Interstitial Cu in α-Al2O3 (R-3c) (charge +2, spin 1/2, about Ci symmetry, nucleus: O with 4 Al at 1.84 to 2.00 Å, 4.61 Å from the atom with the most spin, mean of 4 alike) was studied in PBEsol on HSE06 geometries, where its isotropic hyperfine parameter a for ¹⁷O equals -1.11 MHz, its electron–nuclear dipolar coupling constant T for ¹⁷O (A∥ = A_iso + 2T) equals -0.94 MHz, its oxygen-17 quadrupole coupling constant (QCC) equals 2.27 MHz and its local spin population from Voronoi analysis equals 0.005 electrons.

Interstitial O in monoclinic HfO2 (P21/c) (charge -1, spin 1/2, about C1 symmetry, nucleus: O with 1 O at 2.03 Å and 3 Hf at 2.08 to 2.20 Å, 2.03 Å from the atom with the most spin) was studied in r²SCAN on HSE06 geometries (remark: this charge is never the stable one; in a test radical the isotropic part was over 25% off the all-electron value), where its isotropic hyperfine parameter a for ¹⁷O equals -69.9 MHz and its electron–nuclear dipolar coupling constant T for ¹⁷O (A∥ = A_iso + 2T) equals -63.2 MHz.

Within PBEsol on HSE06 geometries, an iridium substitutional on silicon (Ir(Si)) in quartz (SiO2) (P3221, #154) (charge 0, spin 3/2, about C1 symmetry, nucleus: O with 2 Si at 1.60 to 1.61 Å, 4.1 Å from the atom with the most spin) is found to have an isotropic hyperfine parameter a for ¹⁷O of -1.09 MHz, an electron–nuclear dipolar coupling constant T for ¹⁷O (A∥ = A_iso + 2T) of -0.96 MHz, an oxygen-17 quadrupole coupling constant (QCC) of -4.93 MHz and a local spin population from Voronoi analysis of 0.017 electrons.

Li on In's site in bixbyite In2O3 (Ia-3) (charge -1, spin 1/2, on the In site with 6 O at a mean 2.19 Å, about C1 symmetry, nucleus: O with 3 In at 2.17 to 2.28 Å, with the most spin) was studied in r²SCAN on HSE06 geometries (remark: this charge is never the stable one; in a test radical the isotropic part was over 25% off the all-electron value), where its isotropic hyperfine parameter a for ¹⁷O equals -90.9 MHz and its electron–nuclear dipolar coupling constant T for ¹⁷O (A∥ = A_iso + 2T) equals -113 MHz.

A germanium substitutional on gallium complexed with the gallium vacancy (Ge(Ga)–V(Ga)) in monoclinic Ga2O3 (charge -1, spin 1/2, on the Ga site with 4 O at a mean 1.84 Å and the Ga site with 4 O at a mean 1.84 Å, about Cs symmetry, nucleus: O with 3 Ga at 1.84 to 1.96 Å, 2.47 Å from the atom with the most spin) was studied in DD-PBE0 on HSE06 geometries (remark: this charge is never the stable one), where its isotropic hyperfine parameter a for ¹⁷O equals -10.9 MHz, its electron–nuclear dipolar coupling constant T for ¹⁷O (A∥ = A_iso + 2T) equals -8.25 MHz, its oxygen-17 quadrupole coupling constant (QCC) equals 5.78 MHz and its local spin population from Voronoi analysis equals 0.044 electrons.

Within DD-PBE0 on HSE06 geometries, a silver substitutional on gallium (Ag(Ga)) in InGaZnO4 (P2/m, #10) (Ga and Zn ordered in rows, charge +1, spin 1/2, about Cs symmetry, nucleus: O with 1 Ga at 1.86 Å, 1 Ag at 2.00 Å and 1 Zn at 2.02 Å, 3.48 Å from the atom with the most spin, mean of 2 alike) is found to have an isotropic hyperfine parameter a for ¹⁷O of -2.82 MHz, an electron–nuclear dipolar coupling constant T for ¹⁷O (A∥ = A_iso + 2T) of -10.5 MHz and a local spin population from Voronoi analysis of 0.055 electrons.

Within DD-PBE0 on HSE06 geometries, an aluminum substitutional on hafnium complexed with the oxygen vacancy (Al(Hf)–V(O)) in HfZrO4 (Pc, #7) (polar orthorhombic phase, Hf and Zr in alternate (001) planes, charge +2, spin 1/2, on the O site with 2 Hf and 2 Zr at a mean 2.19 Å, about C1 symmetry, nucleus: O with 2 Hf at 2.05 to 2.25 Å and 1 Zr at 2.10 Å, 2.62 Å from the atom with the most spin) is found to have an isotropic hyperfine parameter a for ¹⁷O of -15.1 MHz, an electron–nuclear dipolar coupling constant T for ¹⁷O (A∥ = A_iso + 2T) of -11.8 MHz, an oxygen-17 quadrupole coupling constant (QCC) of 1.66 MHz and a local spin population from Voronoi analysis of 0.068 electrons.

Within DFT-HSE06, Fe on Zr's site in monoclinic ZrO2 (P21/c) (charge +2, spin 3, about C1 symmetry, nucleus: O with 1 Fe at 1.94 Å and 3 Zr at 2.26 to 2.73 Å, 1.94 Å from the atom with the most spin) is found to have an isotropic hyperfine parameter a for ¹⁷O of -6.89 MHz, an electron–nuclear dipolar coupling constant T for ¹⁷O (A∥ = A_iso + 2T) of -3.30 MHz, an oxygen-17 quadrupole coupling constant (QCC) of -3.44 MHz, a η_EFG of 0.82, a local spin population from Voronoi analysis of 0.148 electrons and a s contribution to the site's PAW-sphere spin magnetisation of 0.006 electrons.

Within r²SCAN on HSE06 geometries, a nitrogen substitutional on oxygen complexed with the zinc vacancy (N(O)–V(Zn)) in wurtzite ZnO (charge +1, spin 1, about C1 symmetry, nucleus: O with 4 Zn at 1.93 to 2.00 Å, 3.18 Å from the atom with the most spin) (remark: in a test radical the isotropic part was over 25% off the all-electron value) is found to have an isotropic hyperfine parameter a for ¹⁷O of -4.65 MHz and an electron–nuclear dipolar coupling constant T for ¹⁷O (A∥ = A_iso + 2T) of -1.65 MHz.

A magnesium–oxygen divacancy (V(Mg)–V(O)) in B1 MgO (charge -1, spin 1/2, about C4v symmetry, nucleus: O with 6 Mg at 2.09 to 2.14 Å, 2.09 Å from the atom with the most spin, mean of 4 alike) was studied in PBEsol on HSE06 geometries, where its isotropic hyperfine parameter a for ¹⁷O equals -22.6 MHz, its electron–nuclear dipolar coupling constant T for ¹⁷O (A∥ = A_iso + 2T) equals -3.38 MHz, its oxygen-17 quadrupole coupling constant (QCC) equals -0.48 MHz and its local spin population from Voronoi analysis equals 0.025 electrons.

Within DFT-HSE06, an oxygen divacancy (V(O)–V(O)) in HfSiO4 (I41/amd, #141) (charge -1, spin 1/2, about C1 symmetry, nucleus: O with 1 Si at 1.70 Å and 2 Hf at 2.08 to 2.22 Å, 4.08 Å from the atom with the most spin) (remark: this charge is never the stable one) is found to have an isotropic hyperfine parameter a for ¹⁷O of -15.4 MHz, an electron–nuclear dipolar coupling constant T for ¹⁷O (A∥ = A_iso + 2T) of -1.94 MHz, a local spin population from Voronoi analysis of 0.017 electrons, a s contribution to the site's PAW-sphere spin magnetisation of 0.002 electrons and an atomic p spin population ρp (PAW sphere) of 0.007 electrons.